Simulation summary

Compound & System & Method & Remark & Free energy of reaction (each gas at 1 bar, 25 °C) [eV] & Free energy of reaction (each gas at 1 bar, 400 °C) [eV] & Free energy of reaction (each gas at 1 bar, 900 °C) [eV] \\
\hline
glassy GeS$_{2}$ & reaction S-S + HBr → S-Br + H-S of one molecule with one S-S bond, at one 2.06 Å bond picked as typical, with the attacked S bonded to 1 S and 1 Ge, and the leaving S to 1 S and 1 Ge at an angle of 102° to the bond & r2SCAN+rVV10 & this method missed its lab check on reaction energies; a learned potential made the glass & 0.77 & 1.30 & 1.96 \\
a-SiO$_{2}$ with OH:Si = 1:6 (Si$_{36}$O$_{75}$H$_{6}$ cell) & reaction Si-O + HBr → Si-Br + H-O of one molecule with one Si-O bond, at one 1.64 Å bond picked for a low transition state, with the attacked Si bonded to 4 O, and the leaving O to 2 Si at an angle of 125° to the bond & r2SCAN+rVV10 & this method missed its lab check on reaction energies; the glass is a bond-switching model & 0.86 & 1.43 & 2.15 \\